Simulation summary

crystal  space group  theory  ΔHf [eV/atom]
ScIn  Pm-3m  DFT (PBE)  -0.4